Computed values

Q: What does PET-OMat-S (machine-learned potential) give for Pt<sub>3</sub>Fe<sub>3</sub>Co<sub>2</sub> in No. 115?
A: The energy of formation is -0.12 eV/atom.

Task: estimate the MACE-MPA-0 (machine-learned potential) result for Ni<sub>4</sub>In<sub>3</sub>Al<sub>3</sub> in No. 10.
Answer: energy of formation -0.35 eV/atom

Task: estimate the revPBE result for Pd<sub>4</sub>SiGe in No. 187 (remark: doubtful: it includes the strain energy of another functional's geometry).
Answer: energy of formation -0.38 eV/atom

Task: estimate the DFT (PBE) result for ErNiGe in No. 62.
Answer: energy of formation -0.81 eV/atom

Q: What does PET-MAD-S 1.6 (machine-learned potential) give for Li<sub>2</sub>GeWS<sub>6</sub> in No. 146?
A: The energy of formation is -0.73 eV/atom.

Task: estimate the PW91 result for Sr<sub>2</sub>FeVO<sub>6</sub> in No. 123 (remark: doubtful: it includes the strain energy of another functional's geometry).
Answer: energy of formation -2.41 eV/atom

Q: What does DFT-LDA give for MoReSe4 in P-6m2 (remark: doubtful: it includes the strain energy of another functional's geometry)?
A: The energy of formation is -0.42 eV/atom.

Task: estimate the r2SCAN meta-GGA result for cubic perovskite cesium cadmium fluoride in No. 221.
Answer: energy of formation -2.72 eV/atom

Task: estimate the PET-OMAD-S (machine-learned potential) result for Zr<sub>2</sub>S<sub>3</sub>Te in No. 156 (remark: doubtful: it includes the strain energy of another functional's geometry).
Answer: energy of formation -1.41 eV/atom

Task: estimate the PET-OMat-S (machine-learned potential) result for AuCdPb8 in C222.
Answer: energy of formation 0.00 eV/atom

Q: What does DFT (PBE) give for Sc2InAlO6 in R3?
A: The energy of formation is -2.83 eV/atom.

Task: estimate the SevenNet-l3i5 (machine-learned potential) result for Li<sub>3</sub>Ag<sub>3</sub>F<sub>5</sub>Br in No. 156.
Answer: energy of formation -1.78 eV/atom

Q: What does DFT (PBEsol) give for Au3Bi2 in P-3m1 (remark: doubtful: it includes the strain energy of another functional's geometry)?
A: The energy of formation is 0.04 eV/atom.

Q: What does PET-OMat-S (machine-learned potential) give for PdNi in No. 12?
A: The energy of formation is 0.02 eV/atom.

Q: What does PBE+D3(BJ) give for HfZrCl<sub>8</sub> in No. 3?
A: The energy of formation is -1.96 eV/atom.

Task: estimate the PET-OMat-S (machine-learned potential) result for ZrSnCl<sub>6</sub> in No. 162 (remark: doubtful: it includes the strain energy of another functional's geometry).
Answer: energy of formation -1.68 eV/atom